{"compound": "AlB5N6", "space_group": "P-62m, No. 189", "system": "+1.5% axial strain in the [1-100] direction", "method": "r²SCAN+D3(BJ)", "lattice parameter a [Å]": 4.559, "cell length c [Å]": 6.438, "theoretical density [g/cm3]": 2.390, "average nearest-neighbor distance [Å]": 1.483, "minimum first-shell coordination distance d_min of B [Å]": 1.412, "longest center-to-vertex distance in the B coordination polyhedron [Å]": 1.519}
{"compound": "Ge2SiN4", "space_group": "P21/m, No. 11", "system": "-1.6% isotropic strain within the (010) plane", "method": "GGA-PBE", "lattice parameter a [Å]": 7.842, "cell parameter along the b axis [Å]": 3.081, "cell length c [Å]": 7.871, "theoretical density [g/cm3]": 4.604, "average nearest-neighbor distance [Å]": 1.782, "minimum first-shell coordination distance d_min of Ge [Å]": 1.837}